Simulation summary

Within r2SCAN with HSE06 band edges, a Ti contact to ZnTe(001) (remark: this method failed a lab check: a barrier's change between two contacts on one III–V crystal; this method failed a lab check: a barrier's change between two nitrides or other such compounds on Si or Ge) is found to have an n-type Schottky barrier height of 1.13 eV and a p-type Schottky barrier height of 0.828 eV.
C2/m TaAs$_{2}$(100)/Cmcm BaPdS$_{2}$(110) was studied in r2SCAN+rVV10 with HSE06 band edges (remark: this method failed a lab check: a barrier's change between two metals on one substrate), where its n-type Schottky barrier height equals 0.0350 eV and its p-type Schottky barrier height equals 1.17 eV.
Within r2SCAN+rVV10 with HSE06 band edges, Fm$\bar{3}$m Co$_{2}$FeGa(110)/Pnma GdScO$_{3}$(001) (remark: this method failed a lab check: a barrier's change between two metals on one substrate; 4f levels left out) is found to have an n-type Schottky barrier height of 3.10 eV and a p-type Schottky barrier height of 3.18 eV.
Within r2SCAN+rVV10 with HSE06 band edges, an In(101)/YVO$_{4}$(100) stack is found to have an n-type Schottky barrier height of 0.260 eV.
a WSi$_{2}$ contact to Ge(111) was studied in r2SCAN with HSE06 band edges, where its n-type Schottky barrier height equals 0.736 eV and its p-type Schottky barrier height equals -0.0832 eV.
Pm$\bar{3}$m FeRh(100)/P4$_{2}$/mnm TiO$_{2}$(100) was studied in r2SCAN+rVV10 with HSE06 band edges (remark: this method failed a lab check: a barrier's change between two metals on one substrate), where its n-type Schottky barrier height equals 0.465 eV and its p-type Schottky barrier height equals 2.91 eV.
Within r2SCAN+rVV10 with HSE06 band edges, Pm$\bar{3}$m ScPt$_{3}$(100)/Fm$\bar{3}$m RbCl(100) (remark: this method failed a lab check: a barrier's change between two metals on one substrate) is found to have an n-type Schottky barrier height of 2.57 eV and a p-type Schottky barrier height of 3.73 eV.
Cmce Ga(001)/P$\bar{4}$m2 AlGaAs$_{2}$(100) [zincblende (110)] was studied in r2SCAN+rVV10 with HSE06 band edges (remark: this method failed a lab check: a barrier's change between two metals on one substrate), where its n-type Schottky barrier height equals 1.14 eV and its p-type Schottky barrier height equals 0.610 eV.
Fm$\bar{3}$m HfN(100)/Fm$\bar{3}$m RbI(100) was studied in r2SCAN+rVV10 with HSE06 band edges (remark: this method failed a lab check: a barrier's change between two metals on one substrate), where its n-type Schottky barrier height equals 0.232 eV and its p-type Schottky barrier height equals 4.37 eV.
Within r2SCAN+rVV10 with HSE06 band edges, Pmmn Cu$_{3}$Al(100)/F$\bar{4}$3m CdTe(110) (remark: this method failed a lab check: a barrier's change between two metals on one substrate) is found to have an n-type Schottky barrier height of 0.192 eV and a p-type Schottky barrier height of 1.10 eV.
Within r2SCAN+rVV10 with HSE06 band edges, Fm-3m Ca(111) on Pnma SrCaSn(101) (remark: this method failed a lab check: a barrier's change between two metals on one substrate) is found to have an n-type Schottky barrier height of 0.0483 eV and a p-type Schottky barrier height of 0.571 eV.
Within r2SCAN+rVV10 with HSE06 band edges, I4$_{1}$/amd Sn(110)/I4/mmm Ca$_{4}$As$_{2}$O(001) (remark: this method failed a lab check: a barrier's change between two metals on one substrate) is found to have an n-type Schottky barrier height of 0.878 eV and a p-type Schottky barrier height of 0.982 eV.